Simulation summary

According to r²SCAN+D3(BJ), NbTaLiNaO6 (R3, no. 146) (remark: doubtful: the cell and its end members may not have kept one structure) has a mixing enthalpy with respect to R3 NaLiNb2O6 and R3 NaLiTa2O6 of 2.188 meV/atom.